| crystal | system | functional | remark | Bader charge of N (ground state) [e] | Bader charge of N (with the core hole, counting its charge) [e] | adsorbate's gain of Bader electrons with the core hole (which overstates the charge transfer) |
|---|---|---|---|---|---|---|
| pristine AlN (10-10) facet | N atom (in C2H6N; bonded to 2 C, and to Al of the surface) of the adsorbed product of the step Ti(NMe2)4 → Ti(NMe2)3* + NMe2*, areal coverage of 1.08 per square nanometer | r²SCAN on r²SCAN+rVV10 geometries | the product may have lower forms | -1.44 | -1.28 | 0.17 |